Ti_{Hf} in trigonal MoZr₂HfN₄ (P3m1) (1 in 4) was studied in PBEsol, where its average DOS within approximately ±0.4 eV of the Fermi level equals 0.510 states/eV per atom. The (0001) surface of hexagonal Co₃Rh (P6₃/mmc) (4.1 Å film) was studied in MACE-MPA-0 (machine-learned potential), where its surface energy γ equals 2.00 J m-2. Within HISS, the (110) surface of tetragonal RhNb₄Ta₃ (P4/mmm) (9.2 Å film) is found to have a vacuum work function of 4.66 eV. Cd_{Cu} in tetragonal Cu₂MgGeTe₄ (I4̄2m) (1 in 8) was studied in HSE06 (remark: doubtful), where its calculated max. energy gap near EF equals 0.817 eV.